Simulation summary

We ran BLYP on Cu2Ag2SO (Cmm2) and found that its effective mass of electrons is 0.53 m0.

We ran PBE on Al3Co (Pm-3m) (remark: doubtful: it includes the strain energy of another functional's geometry) and found that its enthalpy of mixing ΔH_mix with respect to pure Fm-3m aluminum and Fm-3m cobalt is -218.9 meV per atom.

When aluminum-site indium (In_Al) in cubic AlN (F-43m) (1 in every 27 substituted) is calculated with PBE+D3, the substitution energy is 3.62 eV.

When a 2D sheet of ordered In0.25Ga0.75Se is calculated with MACE-MPA-0 (machine-learned potential), the mean in-plane stiffness (2D Young's modulus) is 58.48 N/m and the E_mix (reference: InSe and GaSe sheets of the same type) is 12.29 meV per atom.